{"formula": "tetragonal Zr-Mn-Fe-Pt compound ZrMn2FePt4", "sg": "I4/mmm", "xc": "r2SCAN meta-GGA", "E_form [eV/atom]": -0.8}